Calculated properties

With DFT (LDA), we obtain for NbW2Mo3S6Se6 (P-62m) (remark: doubtful: it includes the strain energy of another functional's geometry) a mixing energy relative to WMoS₂Se₂ and NbMoS₂Se₂ in the P6̄m2 structure of -9.232 meV per atom.